First-principles data

Calculations on one impact of a neutral 15 eV Ar atom on H-passivated 2×1 Si(100) surface with each dimer atom capped by a single H (incidence angle 0° from the normal, aiming point displaced 0.1 Å from the centre of the widest gap between the outermost atoms, closest approach of the incident line 1.91 Å to Si 1.2 Å down and 0.15 Å to Si 2.5 Å down from the top, substrate temperature 0 K, depths taken below the uppermost host atom, with negative values above it) with r²SCAN molecular dynamics (remark: one trajectory, not a mean) yield a distance from the projectile to the nearest atom at 50.3 fs of 1.84 Å, a distance from the projectile to the nearest atom at 59.1 fs of 1.98 Å, a distance from the projectile to the nearest atom at 142.7 fs of 3.20 Å, a distance from the projectile to the nearest atom at 268.1 fs of 2.38 Å, a distance from the projectile to the nearest atom at 382.5 fs of 2.90 Å and a distance from the projectile to the nearest atom at 448.5 fs of 2.96 Å.
With r²SCAN molecular dynamics, we obtain for one impact of a neutral 50 eV Ar atom on p(2×1)-O/Mo(110) with O at 0.5 ML in 3-fold hollow sites (0° incidence, targeted 0.1 Å from the highest atom, which is O, passing 0.10 Å from O 1.1 Å over the top and 1.65 Å from Mo level with the top, 0 K slab, z positive into the surface from the host's highest atom) (remark: one trajectory, not a mean) a distance from the projectile to the nearest atom at 36.9 fs of 2.11 Å, a distance from the projectile to the nearest atom at 70.3 fs of 2.70 Å, a distance from the projectile to the nearest atom at 93.5 fs of 2.93 Å, a distance from the projectile to the nearest atom at 115.3 fs of 3.24 Å and a distance from the projectile to the nearest atom at 138.9 fs of 3.62 Å.
With r²SCAN molecular dynamics, we obtain for one impact of a neutral 5 eV H atom on non-crystalline Al2O3 with F, in reconstructed form (normal incidence at 0 K, aimed 0.1 Å off the highest Al, the path missing an F 1.3 Å above the top by 0.84 Å and a top-level Al by 0.10 Å, z measured downward from the host's highest atom, negative above it) (remark: one trajectory, not a mean; a learned potential made the glass) a distance from the projectile to the nearest atom at 0.3 fs of 2.84 Å, a distance from the projectile to the nearest atom at 2.3 fs of 2.24 Å, a distance from the projectile to the nearest atom at 4.4 fs of 1.68 Å, a distance from the projectile to the nearest atom at 6.5 fs of 1.22 Å, a distance from the projectile to the nearest atom at 9.1 fs of 1.06 Å and a distance from the projectile to the nearest atom at 11.4 fs of 1.32 Å.
Calculations on one impact of a neutral 5 eV H atom on single WSe2 sheet (θ = 0°, impact parameters 0.51 Å to the topmost Se and 1.48 Å to W 1.7 Å below the top, T = 0 K, depth z positive into the slab from the highest host atom, z < 0 above it) with r²SCAN molecular dynamics (remark: one trajectory, not a mean) yield a distance from the projectile to the nearest atom at 0.3 fs of 3.15 Å, a distance from the projectile to the nearest atom at 2.3 fs of 2.53 Å, a distance from the projectile to the nearest atom at 4.3 fs of 1.92 Å, a distance from the projectile to the nearest atom at 6.4 fs of 1.33 Å, a distance from the projectile to the nearest atom at 7.8 fs of 1.08 Å and a distance from the projectile to the nearest atom at 9.3 fs of 1.28 Å.